Simulation summary

With PBEsol on HSE06 geometries, we obtain for an interstitial O atom neighboring a substitutional S dopant (Oᵢ–S_Si) in Si (charge +1, spin 1/2, about C1 symmetry, nucleus: Si with 4 Si at 2.35 to 2.36 Å, 3.66 Å from the atom with the most spin) a spin-up minus spin-down electron count in the atom's Voronoi cell of 0.025 electrons.
Calculations on P on Si's site in alpha-quartz SiO2 in P3221 (charge 0, spin 1/2, about C2 symmetry, nucleus: Si with 4 O at 1.61 to 1.62 Å, 3.02 Å from the atom with the most spin, mean of 2 alike) with DD-PBE0 on HSE06 geometries (remark: this charge is never the stable one) yield a spin-up minus spin-down electron count in the atom's Voronoi cell of 0.003 electrons.
Calculations on C on Si's site next to a vacancy of Si in 4H-SiC in P63mc (4H polytype, charge -3, spin 1/2, on the hexagonal site of Si and the quasi-cubic site of Si, about Cs symmetry, nucleus: Si with 4 C at 1.86 to 1.92 Å, 1.88 Å from the atom with the most spin, mean of 2 alike) with PBEsol on HSE06 geometries yield a spin-up minus spin-down electron count in the atom's Voronoi cell of 0.011 electrons.
With HSE06, we obtain for P incorporated on the Si sublattice (P_Si) in beta-Si₃N₄ (charge 0, spin 1/2, about C1 symmetry, nucleus: Si with 4 N at 1.73 Å, 4.9 Å from the atom with the most spin) (remark: this charge is never the stable one) a spin-up minus spin-down electron count in the atom's Voronoi cell of 0.010 electrons, a PAW-sphere s spin population of the atom of 0.004 electrons, a spin-up minus spin-down p occupation in the atom's PAW sphere of 0.005 electrons and an integrated d spin density inside the atomic PAW sphere of 0.001 electrons.
Calculations on La on Hf's site next to a vacancy of O in monoclinic HfO2 in P21/c (charge +2, spin 1/2, on the O site with 3 Hf at a mean 2.08 Å, about C1 symmetry, nucleus: Hf with 7 O at 2.06 to 2.18 Å, 4.34 Å from the atom with the most spin) with DD-PBE0 on HSE06 geometries yield a spin-up minus spin-down electron count in the atom's Voronoi cell of 0.001 electrons.